Computed values

r2SCAN+rVV10 gives strontium- and hafnium-codoped wurtzite GaN, with 25% and 25% of cation sites occupied, respectively (σ = 0, Ga<sub>24</sub>Sr<sub>12</sub>Hf<sub>12</sub>N<sub>48</sub> SQS (one configuration), homogeneous P reversal, wurtzite → h-BN-like → inverted wurtzite) (remark: not checked against measurements) an energy barrier to polarisation reversal, ΔE<sub>b</sub> of 193.2 meV per formula unit, a total energy change on polarization reversal with the dopant configuration frozen of -5.8 meV per formula unit and a P<sub>s</sub> = ΔP/2 along the c axis of 99.7 μC/cm2.
r2SCAN ΔSCF on r2SCAN+rVV10 geometries gives a surface Al atom (bonded to 3 N, and to Cl of the adsorbate; 1.7 Å below the adsorbate-free surface's top heavy atom) beside reacted SiH2Cl2 (split into ClH2Si (on Al and F) and Cl (on Al)) on AlN(0001), with three F for every four top Al atoms (coverage 1.00 per nm²) (remark: its lab check passed, but had no case like this; the slab has an unscreened polarization field; the slab's own field lowers the top's lines by roughly 0.55 eV against the substrate's; its calibration, in a metal, may not carry over; other products may be lower) a binding energy E<sub>b</sub> of the aluminum 2p3/2 level with respect to the vacuum level of the surface without adsorbates (calibrated to one measured line) of 79.85 eV.
RPBE//rev-vdW-DF2 predicts that the reaction Rh(EtCp)(cod)* + O* → Rh(EtCp)* + cyclo[CH(O)CH2CH2CHCHCH2CH2CH]* on Rh(111) precovered with 7.6 O per nm² (1.57 nm² cell, cod: 1,5-cyclooctadiene) (remark: includes a transfer of charge that depends on the cell, and is probably overstated; the layer has a lower arrangement that the search missed; the barrier may be too high, as the path starts above the reactants' lowest state; the layer rearranges into a higher form than its reference, and a lower one may exist; the search may have missed a lower arrangement of the layer; only an estimate, as no saddle converged) has an activation barrier with respect to the separately adsorbed reactants of 2.91 eV.
LAK on r2SCAN geometries predicts that a Zn atom (bonded to 5 O; 3.18 Å from the defect) at an O vacancy (charge +2; the missing O was bonded to 2 In and 1 Zn; nearest metals Zn at 2.3 Å, In at 2.5 Å, In at 2.9 Å, Zn at 3.2 Å and In at 3.2 Å) in a-In-Zn-O (cation ratio In:Zn = 5:1) (remark: such values missed their lab check; a learned potential made the glass; the sign means little, as η is near 1) has a ⁶⁷Zn quadrupolar coupling constant C_Q of 11.7 MHz.
LAK on r2SCAN geometries gives an O atom (bonded to 1 In, 1 Ga and 1 Zn; 3.78 Å from the defect) at an O vacancy holding two H (charge 0; as two H on metals; the missing O was bonded to 3 In and 1 Zn; nearest metals Zn at 2.3 Å, In at 2.3 Å, In at 2.4 Å, In at 2.5 Å and In at 3.0 Å) in amorphous indium gallium zinc oxide with an atomic ratio of In:Ga:Zn = 1:3:6 (remark: such values missed their lab check; a learned potential made the glass) a ¹⁷O quadrupole coupling constant (C_Q) of 4.41 MHz.
binary-encounter-Bethe (BEB) theory on G0W0 levels//ωB97X-D3(BJ) predicts that gaseous YCp (name: (cyclopentadienyl)yttrium) (remark: not checked against measurements; a ground state's spin is unsure) has a total electron impact ionisation cross-section at 8 eV of 2.47 Å², a total electron impact ionisation cross-section at 10 eV of 4.20 Å², a total electron impact ionisation cross-section at 12 eV of 5.92 Å², a total electron impact ionisation cross-section at 15 eV of 8.18 Å², a total electron impact ionisation cross-section at 20 eV of 11.6 Å² and a total electron impact ionisation cross-section at 30 eV of 15.8 Å².
PBE0-D3(BJ)/SMD//B3LYP-D4 gives the aqueous cleavage of the Si-O bond of Si(OH)3-OH by water (1 further explicit water, in pure water, associative path) (remark: this method missed its lab check) a ΔG(separated reactants → reactant complex) at 25 °C of 8.5 kJ/mol, an activation free energy from the separated reactants to the first transition state (Si–O bond formation) at 25 °C of 68.0 kJ/mol, a ΔG of the adduct intermediate with respect to the separate reactants at 25 °C of 63.5 kJ/mol, a ΔG‡ of TS2 (Si–O scission with 2 H transfers, 25 °C) measured from the separated reactants of 101.8 kJ/mol and a product-complex free energy at 25 °C, referenced to the free reactants of 8.7 kJ/mol.
ωB97M-V/SMD//B3LYP-D4 gives the cleavage of the Si–N bond in the silicon nitride model cluster Si(NH<sub>2</sub>)(OH)<sub>2</sub>-N(SiH<sub>3</sub>)<sub>2</sub> by aqueous HF<sub>2</sub>⁻ in the presence of NH<sub>4</sub>⁺ (3 additional explicit water molecules, 1 M preassociated etchant, associative pathway) (remark: this method missed its lab check; probably overstates the barrier, as another protonated group would leave first; ωB97M-V's Si-N barriers are far below those from measured etch rates) a gas-phase electronic energy component of the Gibbs free energy of activation at 25 °C of 16.4 kJ/mol, an implicit-solvent correction to the activation free energy at 25 °C of 19.7 kJ/mol, a vibrational zero-point term in the activation Gibbs energy at T = 25 °C of -3.0 kJ/mol, a ΔH‡_thermal (25 °C, excl. ZPE) of -1.4 kJ/mol and a −TΔS‡ at 25 °C of 2.2 kJ/mol.
HSE06 gives Ca on Al's site next to Hf on Al's site in α-Al2O3 [R-3c] (charge +2, spin 1, about C1 symmetry, nucleus: O with 4 Al at 1.88 to 2.16 Å and 1 O at 2.13 Å, 7.15 Å from the atom with the most spin) a p-projected spin magnetization within the atom's PAW sphere of 0.409 electrons.
r2SCAN gives a S<sub>Si</sub>-N<sub>i</sub> pair in c-silicon (charge 0, Cs symmetry, local vibrational mode: the highest of 3) (remark: may depend on the cell's size and k-points) a fraction of the mode's kinetic energy localized on the defect's N atom of 0.82, a fraction of the mode's kinetic energy on a Si atom 1.71 Å from the defect's N atom of 0.08, a fraction of the mode's kinetic energy on a Si atom 1.74 Å from the defect's N atom of 0.06, a fraction of the mode's kinetic energy on a Si atom 1.77 Å from the defect's N atom of 0.04 and an angle of the mode eigenvector to a ⟨111⟩ axis at the defect's nitrogen atom of 10 °.
r2SCAN predicts that an O atom (bonded to 1 In and 2 Ga; 3.97 Å from the defect) at interstitial H (charge +1; as a hydroxyl; nearest metals Ga at 2.3 Å, Ga at 2.5 Å, In at 2.7 Å, In at 2.8 Å and Ga at 3.3 Å) in a-In-Ga-O (cation ratio In:Ga = 1:1) (remark: such values missed their lab check; a learned potential made the glass; includes a lasting rearrangement of the glass) has a ¹⁷O quadrupole coupling constant (C_Q) of 5.42 MHz and a quadrupole asymmetry parameter η of 0.37.
r2SCAN with HSE06 band edges predicts that interstitial Fe in Ta3N5 [Cmcm] (remark: a lower state may be missing; such peaks were too low in GaN) has a peak emission energy E<sub>em</sub> for hole capture at charge +1 (if radiative) of 1.13 eV.
PW6B95-D3(BJ)//ωB97X-D3(BJ) gives the gas-phase ligand exchange PtF6 + In(CH3)3 → Pt(CH3)F5 + In(CH3)2F (remark: not checked against measurements; a species has a lower, rearranged form; strong spin-orbit coupling is left out; a species is a high-lying triplet, not what would really form) an enthalpy change of the reaction at 298 K of -227.5 kJ/mol.
RPBE//r2SCAN+rVV10 predicts that the reaction La* + 3 Cl* + H(Me2amd)(g) → La vacancy + LaCl2(Me2amd)(g) + HCl(g) (Me2amd = N,N'-dimethylacetamidinate) at a top La atom (originally bonded to 8 Cl) on LaCl<sub>3</sub> (10-10) (1.96 nm^2 surface supercell) (remark: r2SCAN+rVV10 missed its lab check on which materials etch) has an overall reaction energy, normalized per atom removed of 2.50 eV.
RPBE predicts that diffusion of the pair of substitutional S and a vacancy on Ni sites along the Σ9 (221)[1-10] symmetric tilt grain boundary in CsCl-type NiAl (remark: not checked against measurements; a path might leave an antisite behind; a lower path may exist) has an E<sub>m</sub> along [1-10] of 1.82 eV, an E<sub>m</sub> along [11-4] of 2.27 eV, a lowest activation energy for migration along the boundary minus that in the bulk of -0.66 eV and a migration barrier in the easiest direction minus the bulk's, plus the segregation energy of -1.86 eV.
HSE06 (relaxed in HSE06) gives the Cl-for-O substitution in amorphous Ga-Zn oxide with 2 Ga to every 1 Zn (at an O site with original bond lengths of 1.83 and 1.84 Å (Ga–O) and 2.02 Å (Zn–O), E<sub>F</sub> at the CBM, relative to ½Cl<sub>2</sub> and ½O<sub>2</sub>) (remark: a learned potential made the glass; not checked against measurements; one site in one model; includes a lasting rearrangement of the glass) an E^f (q = +1) of 2.22 eV and an E^f (q = -1) of 2.49 eV.
HSE06 gives a-In-Ga-O (In:Ga = 1:2) containing an F_i defect (site where it relaxes to a fluoride ion in the -1 charge state, d(F–Ga) = 1.98 Å, d(F–In) = 2.17, 2.29 Å, E<sub>F</sub> = E<sub>C</sub>, μ_F = ½E(F<sub>2</sub>)) (remark: a learned potential made the glass; not checked against measurements; one site in one model; includes a lasting rearrangement of the glass) an E^f (q = -1) of -3.01 eV.
optB86b-vdW on r2SCAN geometries gives La<sub>Ti</sub> in Ti<sub>2</sub>CN [No. 141] (ordered alloy) (remark: not checked against measurements) a dissolution energy of La with elemental bulk La and Ti as reference states of 6.01 eV.
r2SCAN+rVV10 gives GaN(0001) with OH on three of every four top Ga atoms and H<sub>2</sub>O on the fourth, with adsorbed RuO<sub>4</sub> (coverage 0.95 × 10¹⁴ cm⁻², molecular state) (remark: the slab has an unscreened polarization field; the surface is metastable, as it has a lower form) a deformation energy of the surface of 0.06 eV, a deformation energy of the adsorbate of 0.03 eV, an interaction energy between the distorted adsorbate and distorted surface of -0.56 eV, a non-local van der Waals contribution to the adsorption energy of -0.24 eV, a change in zero-point energy upon adsorption of 0.02 eV and a highest harmonic vibrational frequency of the adsorbate of 982 cm⁻¹.
rev-vdW-DF2 gives Pt(CH3)3Cp adsorbed on Si-terminated PtSi(011) (axes b < a < c) precovered with 5.7 Cl per nm² (cell cross-section 1.58 nm^2) a net atoms-in-molecules (AIM) charge of the adsorbate of 0.10 e, an adsorption-induced work function change of -0.30 eV and a highest harmonic wavenumber of the adsorbate of 3161 cm⁻¹.
RPBE//rev-vdW-DF2 gives Ru(C6H6)(chd) adsorbed on Ru(10-15) precovered with 5.9 NH per nm² (1.69 nm² cell, chd: 1,3-cyclohexadiene) (remark: the same calculation in rev-vdW-DF2 missed its lab check on clean surfaces; the layer rearranges into a higher form than its reference, and a lower one may exist; the search may have missed a lower arrangement of the layer) an E<sub>ads</sub> (negative if bound) of 0.64 eV.
RPBE//rev-vdW-DF2 predicts that bond scission in Ni(CH<sub>2</sub>CHCH<sub>2</sub>)<sub>2</sub>* to give Ni(CH<sub>2</sub>CHCH<sub>2</sub>)* and CH<sub>2</sub>CHCH<sub>2</sub>* on Si-terminated NiSi<sub>2</sub>(111) with a pre-existing H adlayer of 7.8 atoms per nm² (cell cross-section 1.15 nm^2) (remark: the layer rearranges into a higher form than its reference, and a lower one may exist) has a reaction barrier measured from the adsorbed reactant of 0.21 eV.
r2SCAN on PBEsol geometries predicts that Ni<sub>36</sub>Al<sub>54</sub>C<sub>10</sub> in amorphous form (formed by rapid cooling of the melt) (remark: some light atoms bonded to each other; not fully relaxed; a learned potential made the glass) has an approximate relative weight of Ni states in the projected DOS at E<sub>F</sub> of 79 %, an approximate relative weight of Al states in the projected DOS at E<sub>F</sub> of 15 % and an approximate relative weight of C states in the projected DOS at E<sub>F</sub> of 6 %.
ωB97M-V/SMD//B3LYP-D4 gives the aqueous cleavage of the Si-N bond of SiF3-NHSi(CH3)3 (a cluster model of SiCN) by HF (3 further explicit waters, etchant at 1 mol/L, associative path) (remark: this method missed its lab check; in ωB97M-V/SMD it lies below a neighboring minimum, so is no barrier from that side) a Gibbs free energy of the second transition state (H transfer) relative to the separated reactants at 25 °C of 2.0 kJ/mol.
a mean-field microkinetic model on r2SCAN+rVV10//rev-vdW-DF2 (worse than guessing on published processes) gives Ni(CO)<sub>4</sub> + O<sub>3</sub> + H<sub>2</sub> thermal ALD of Ni on an Ni(111) substrate, reactants dosed in the order listed (doses: 10 Pa for 2 s then 100 Pa for 10 s then 100 Pa for 10 s, with 5 s purges) (remark: this model missed its lab check; the model has no sink for the precursor's carbon, so any that stays limits growth; saturation is unsure, as dense layers rebuild the surface; unlimited, CVD-like growth from an endless supply of gas, with solid C favoured) a net GPC (Ni, 200 °C) of 870 atoms/nm², a net GPC (Ni, 300 °C) of 64000 atoms/nm² and a net GPC (Ni, 400 °C) of 160000 atoms/nm².
r2SCAN with HSE06 band edges gives Mn on Nb's site in ferroelectric LiNbO3 [R3c] (remark: less sure for a partly filled d or f shell; a charge may not be stable; the host's gap is unsure; this method missed its lab check) a trap level E<sub>t</sub> − E<sub>v</sub> (+2/+1) of 1.14 eV, a trap depth E<sub>c</sub> − E<sub>t</sub> (+2/+1) of 3.89 eV, a trap level E<sub>t</sub> − E<sub>v</sub> (+1/0) of 1.36 eV, a trap depth E<sub>c</sub> − E<sub>t</sub> (+1/0) of 3.67 eV, a trap level E<sub>t</sub> − E<sub>v</sub> (0/-1) of 1.51 eV and a trap depth E<sub>c</sub> − E<sub>t</sub> (0/-1) of 3.52 eV.
rev-vdW-DF2 predicts that a HCl adsorbate on Si-terminated NbSi<sub>2</sub>(10-12) bearing 9.1 Cl atoms nm⁻² (cell cross-section 1.53 nm^2) (remark: the surface itself rearranges; the layer rearranges into a lower form than its reference; the search may have missed a lower arrangement of the layer; may include a further rebuilding of the surface) has a Cl-H bond length of the adsorbed species of 1.30 Å.
optB88-vdW//rev-vdW-DF2 predicts that the reaction C2H6* → C2H5* + H* on Al/Ru-terminated RuAl(110) (remark: not checked against measurements) has a reaction energy at infinite separation of the adsorbed species of 0.00 eV.
r2SCAN predicts that C<sub>i</sub> diffusion in titanium disilicide (TiSi<sub>2</sub>) [No. 63] (remark: not checked against measurements) has a migration energy E<sub>m</sub> along [001] excluding zero-point energy of 1.69 eV and a ZPE-corrected diffusion barrier along [001] of 1.66 eV.
r2SCAN+rVV10//rev-vdW-DF2 gives MoCl<sub>4</sub>* → MoCl<sub>3</sub>* + Cl* on Mo(321) precovered with 7.2 Cl/nm² (cell cross-section 1.11 nm^2) (remark: the same calculation in rev-vdW-DF2 missed its lab check on clean surfaces' barriers; the saddle has no imaginary mode on a rigid slab; the layer rearranges into a higher form than its reference, and a lower one may exist; the saddle is mainly another motion than the bond's breaking) a transition-state energy relative to the gas-phase reactant of -3.42 eV and a difference in gas-referenced transition-state energy between the covered and clean surfaces (covered − clean) of 2.73 eV.
TASK on r2SCAN+rVV10 geometries predicts that a shorted capacitor of polar (Pca21) Hf0.5Zr0.5O2 (001) between RuAl(110) electrodes (8 cation planes thick, ordered alloy, CsCl-type RuAl strained to fit the film, abrupt single-domain model, polarization counted from cubic fluorite, with 1/2 O removed for each outermost cation at its top interface, polarized away from the top interface) (remark: not checked against measurements) has a shift in the top-electrode electron injection barrier, referenced to the stoichiometric interface of -0.22 eV.
r2SCAN predicts that palladium at the Σ7 (111) twist boundary in face-centered cubic copper (solute coverage of one atom per 1.16 nm²) (remark: this method missed its lab check) has a min E<sub>seg</sub> vs. substitutional solute in bulk Cu (E<sub>seg</sub> < 0: segregation favored) of -0.02 eV.